{"formula": "gas-phase dissociative electron attachment e⁻ + AlEt3 → AlEt2⁻ + C2H5", "xc": "B2GP-PLYP-D3(BJ)//ωB97X-D3(BJ)", "remark": "not checked against measurements", "thermochemical threshold energy at 0 K [eV]": 2.30}
{"formula": "gas-phase dissociative ionization e⁻ + TeH(OEt) → Te(OEt) + H⁺ + 2 e⁻", "xc": "CCSD(T)//ωB97X-D3(BJ)", "remark": "not checked against measurements", "thermochemical threshold energy at 0 K [eV]": 16.25}
{"formula": "dissociative (e,2e) reaction of gas-phase ReO2F2 leading to neutral ReO2F and the F⁺ ion", "xc": "PBE0-D3(BJ)//ωB97X-D3(BJ)", "remark": "not checked against measurements", "thermochemical threshold energy at 0 K [eV]": 21.70}
{"formula": "gas-phase dissociative ionization e⁻ + MeCH=NH → CH3CHN⁺ (rearranged) + H + 2 e⁻", "case": "parent molecule: ethanimine", "xc": "r²SCAN-D4//ωB97X-D3(BJ)", "thermochemical threshold energy at 0 K [eV]": 10.21}
{"formula": "gas-phase dissociative ionization e⁻ + Ti(C5Me5)(OMe)3 → Ti(C5Me5)(OMe)2⁺ + OCH3 + 2 e⁻", "xc": "B2GP-PLYP-D3(BJ)//ωB97X-D3(BJ)", "remark": "not checked against measurements", "thermochemical threshold energy at 0 K [eV]": 9.52}
{"formula": "gas-phase ion-pair formation e⁻ + Ir(EtCp)2 → Ir(EtCp)⁺ + EtCp⁻ + e⁻", "xc": "r²SCAN-D4//ωB97X-D3(BJ)", "remark": "not checked against measurements", "thermochemical threshold energy at 0 K [eV]": 9.22}
{"formula": "dissociation of an isolated SbCl2Br molecule into SbCl2 and Br⁻ upon capture of a free electron", "xc": "r²SCAN-D4//ωB97X-D3(BJ)", "remark": "not checked against measurements", "thermochemical threshold energy at 0 K [eV]": -0.47}
{"formula": "the gas-phase dissociative electron attachment e⁻ + HfBr(NMe2) → Hf(NMe2) + Br⁻", "xc": "CCSD(T)//ωB97X-D3(BJ)", "remark": "not checked against measurements; the spin-orbit correction may lower a closed shell slightly too much", "thermochemical threshold energy at 0 K [eV]": 1.31}
{"formula": "gas-phase dissociative ionization e⁻ + Se(OEt) → Se + OEt⁺ (rearranged) + 2 e⁻", "xc": "ωB97M-V//ωB97X-D3(BJ)", "remark": "not checked against measurements", "thermochemical threshold energy at 0 K [eV]": 8.61}
{"formula": "gas-phase ion-pair formation e⁻ + Si(NMe2)(OMe) → Si(OMe)⁺ + NMe2⁻ + e⁻", "xc": "CCSD(T)//ωB97X-D3(BJ)", "remark": "not checked against measurements", "thermochemical threshold energy at 0 K [eV]": 9.71}
{"formula": "the gas-phase dissociative electron attachment e⁻ + AlH2(OiPr) → AlH(OiPr)⁻ + H", "xc": "r²SCAN-D4//ωB97X-D3(BJ)", "remark": "not checked against measurements", "thermochemical threshold energy at 0 K [eV]": 2.38}
{"formula": "the gas-phase dissociative electron attachment e⁻ + Si(NEt2)(OMe)2 → Si(OMe)2 + NEt2⁻", "xc": "B2GP-PLYP-D3(BJ)//ωB97X-D3(BJ)", "remark": "not checked against measurements", "thermochemical threshold energy at 0 K [eV]": 1.27}
{"formula": "the gas-phase dissociative ionization e⁻ + SiH2FCl → SiH2F⁺ + Cl + 2 e⁻", "xc": "B2GP-PLYP-D3(BJ)//ωB97X-D3(BJ)", "remark": "not checked against measurements", "thermochemical threshold energy at 0 K [eV]": 12.85}
{"formula": "dissociative (e,2e) reaction of gas-phase RuO2Br2 leading to neutral RuO2Br and the Br⁺ ion", "xc": "PBE0-D3(BJ)//ωB97X-D3(BJ)", "remark": "not checked against measurements", "thermochemical threshold energy at 0 K [eV]": 13.71}
{"formula": "the gas-phase dissociative electron attachment e⁻ + GaH2Ph → GaHPh⁻ + H", "xc": "r²SCAN-D4//ωB97X-D3(BJ)", "remark": "not checked against measurements", "thermochemical threshold energy at 0 K [eV]": 2.10}
{"formula": "gas-phase dissociative ionization e⁻ + GeMeCl → GeMe + Cl⁺ + 2 e⁻", "xc": "r²SCAN-D4//ωB97X-D3(BJ)", "remark": "not checked against measurements", "thermochemical threshold energy at 0 K [eV]": 17.22}